{"compound": "CeGaSbO6", "space_group": "P-31c", "method": "r2SCAN", "valence-band hole effective mass within the ab plane [m₀]": 2.5, "c-axis hole effective mass [m₀]": 2.3}
{"compound": "Ca2PtCuN", "space_group": "P4/mmm", "method": "r2SCAN", "CIELAB lightness": 78, "a*": -2, "b*": 1, "chroma C*": 2}
{"compound": "NaYIn2Br6", "space_group": "R3", "method": "HSE06", "calculated minimum direct energy gap [eV]": 4.03, "calculated Eg^SOC [eV]": 4.00}
{"compound": "LuY7O12", "space_group": "I212121", "method": "r2SCAN", "C44 [GPa]": 75.0, "C55 [GPa]": 75.6, "C66 [GPa]": 76.0}
{"compound": "Mn2Al3", "space_group": "I4/mmm", "method": "r2SCAN", "shear elastic modulus [GPa]": 70.5, "E-modulus [GPa]": 174, "Poisson's ratio": 0.23, "mass per unit volume [g cm⁻³]": 4.46, "modulus of hydrostatic compression [GPa]": 108, "universal anisotropy index A^U": 0.28}
{"compound": "Y2Se2S", "space_group": "Immm", "method": "r2SCAN+rVV10", "average Y Bader charge [e]": 1.99, "average Se Bader charge [e]": -1.29, "average S Bader charge [e]": -1.38}
{"compound": "Sr6FeN5", "space_group": "P63/mcm", "method": "r2SCAN", "electric field gradient Vzz at Sr [×10²¹ V/m²]": 9.10, "Sr-site field-gradient asymmetry parameter": 0.24, "size of the Sr NMR quadrupolar coupling CQ [MHz]": 67.1, "position of the highest-frequency peak in the strontium NQR spectrum [MHz]": 11.1, "electric field gradient Vzz at Fe [×10²¹ V/m²]": -6.28, "Fe-site field-gradient asymmetry parameter": 0.28}
{"compound": "BaPuV2O8", "space_group": "C2/m", "method": "r2SCAN", "electron m* (∥ a) [m₀]": 33, "effective electron mass in the b direction [m₀]": 46}
{"compound": "Nb3W3Mo2", "space_group": "Immm", "method": "r2SCAN", "average Nb Bader charge [e]": 0.60, "average W Bader charge [e]": -0.46, "average Mo Bader charge [e]": -0.21}
{"compound": "Sc4Rh2PtAu", "space_group": "R-3m", "method": "r2SCAN", "Au 5d orbital occupancy per atom": 9.6, "Au 5d-band center vs. EF (occupied states) [eV]": -5.57}
{"compound": "NaLiBa2Br6", "space_group": "P21/c", "method": "r2SCAN+rVV10", "size of the Li NMR quadrupolar coupling CQ [MHz]": 0.060, "position of the highest-frequency peak in the lithium NQR spectrum [MHz]": 0.034, "electric field gradient Vzz at Ba [×10²¹ V/m²]": -4.35, "Ba-site field-gradient asymmetry parameter": 0.33, "size of the Ba NMR quadrupolar coupling CQ [MHz]": 24.8, "position of the highest-frequency peak in the barium NQR spectrum [MHz]": 12.6}
{"compound": "CsRhUS3", "space_group": "Cmcm", "method": "r2SCAN+rVV10", "electric field gradient Vzz at Cs [×10²¹ V/m²]": 9.64, "Cs-site field-gradient asymmetry parameter": 0.33, "size of the Cs NMR quadrupolar coupling CQ [MHz]": 0.799, "position of the highest-frequency peak in the cesium NQR spectrum [MHz]": 0.169, "electric field gradient Vzz at Rh [×10²¹ V/m²]": -11.3, "Rh-site field-gradient asymmetry parameter": 0.96}
{"compound": "HfZrRh", "space_group": "P4/mmm", "method": "r2SCAN", "R at λ = 450 nm [%]": 52, "R at λ = 550 nm [%]": 60, "R at λ = 633 nm [%]": 55, "R at λ = 650 nm [%]": 55}
{"compound": "Ba6TeS5", "space_group": "C2/m", "method": "r2SCAN+rVV10", "C44 [GPa]": 33.3, "C55 [GPa]": 33.7, "C66 [GPa]": 25.0, "C15 [GPa]": -11.7, "C25 [GPa]": 11.5, "C35 [GPa]": -0.2}
{"compound": "Ti2NbIn", "space_group": "P4/mmm", "method": "r2SCAN", "σ_abs/V for a small spherical nanoparticle in water at λ = 400–700 nm [μm²/μm³]": 12, "σ_abs/V for a small spherical nanoparticle in water at λ = 700–1350 nm [μm²/μm³]": 5.2}
{"compound": "AmIF", "space_group": "P4/nmm", "method": "r2SCAN+rVV10", "magnetic moment [μB/atom]": 0.00}